Calculated properties

With r²SCAN, we obtain for Mg_In-Va_O in cubic In2O3 (In site with O coordination number 6 and average bond distance 2.19 Å, supercell moment 1 μB for charge +2, 0 μB for charge +1, metastable atomic arrangement for charge +1) (remark: one charge would lose its carrier to a band; depends on the cell's size; such energies were too low in their lab check) a vertical emission energy if radiative (electron capture at charge +2) of 1.59 eV.